crystal; case; functional; remark; C_Q(¹⁷O) [MHz]; EFG asymmetry parameter η
a-InGaZnO4 cooled at a rate of 270 × 10¹² K/s; "O atom (bonded to 3 In and 1 Ga; 3.01 Å from the defect) at an O vacancy holding one H (charge -1; as H on metal; the missing O was bonded to 2 In and 1 Ga; nearest metals Zn at 1.5 Å, In at 1.9 Å, Zn at 2.1 Å, Zn at 2.6 Å and Ga at 3.0 Å)"; r²SCAN; "such values missed their lab check; a learned potential made the glass; metals trap two of the electrons, and in HSE06 such forms are almost never as stable as charge +1; includes a lasting rearrangement of the glass"; 2.07; 0.78